First-principles data

Crystal, Symmetry, Method, Remark, Double-layer capacitance (RPBE) [μF/cm²], Potential of zero charge (RPBE) [V]
Pd3Se4, Fd-3m, RPBE, on (111), 13.7, 0.13
TlBi2Se4, R-3m, RPBE, on (0001), 13.1, 0.74
Bi4As3Te, "Pm, monoclinic", RPBE, on (001), 16.0, -0.83
Pd7Au4Hg, "P-1, triclinic", RPBE, on (001), 14.4, 0.41
Ni3RhGe8, Pm-3m, RPBE, on (111), 15.3, -0.39
Pd3Bi2S2, "C2/m, monoclinic", RPBE, on (001), 15.9, -0.45
Bi2InS4, "R-3m, rhombohedral", RPBE, on (0001), 12.2, 0.01
In5Sn2Bi5, C2/m, RPBE, on (31−3), 15.6, -0.92
CoIn3, "P42/mnm, tetragonal", RPBE, on (111), 18.6, -0.77